Simulation summary

crystal & space group & system & method & remark & result \\
\hline
CoNi₅Cu₄ & P4/mmm & uniaxial ε_[100] = -2.4%, ε_⊥ = 0 & DFT (PBEsol) & doubtful: the average over energy may be far from the value at the Fermi level itself, and can even change the other way & density of states N(E) averaged over approximately E_F ± 0.2 eV 1.052 states/eV per atom \\
NbTa₃Co₇Cu & P3m1 & [11̄00], [0001] shear strain component = +4.5% & MGGAC & - & magnetization M 0.84 Bohr magnetons per atom \\
GaAl₃N₃As & P3m1 & - & PET-MAD-S 1.6 (machine-learned potential) & - & volume 13.0 Å^3/atom \\
Cd₃Zn₅Se₄Te₄ & R3m & - & BEEF-vdW & doubtful: it includes the strain energy of another functional's geometry & formation enthalpy -0.51 eV/atom \\
MgZnSn₂As₄ & C2 & - & r2SCAN0 & - & calculated VBM–CBM gap 1.82 eV \\
Co₂In₃ & P3̄m1 & - & GAM & - & formation enthalpy 0.19 eV/atom \\
Mo2VReS8 & Imm2 & +1.2% biaxial strain in the (010) plane & PET-OMat-S+D3(BJ) (machine-learned potential) & - & ΔE vs. the undeformed cell 3.935 meV/atom; average in-plane stress (tensile positive) 2.953 GPa \\
MgHf₂Pt₄Zn & R3̄m & +1.2% [0001] uniaxial strain & r2SCAN+SOC & - & volume 16.6 Å^3/atom \\
K2ScH5 & P4/mmm & - & DFT (r2SCAN) & - & formation enthalpy -0.34 eV/atom \\
CuInCl4 & C2/m & - & optB88-vdW & - & G_Hill 7.72 GPa; Young's modulus (Voigt–Reuss–Hill average) 20.97 GPa; Poisson's ratio (Voigt–Reuss–Hill average) 0.358 \\
Hf4C2AsSe & P-6m2 & -2.25% biaxial strain in the (0001) plane & DFT (LDA) & - & density of states N(E) averaged over approximately E_F ± 0.2 eV 0.298 states/eV per atom \\
InTlF₆ & R3̄ & - & DFT (LDA) & doubtful: it relaxed to a cell whose proportions differ from the given one's by over 8% & calculated minimum direct band gap 2.575 eV \\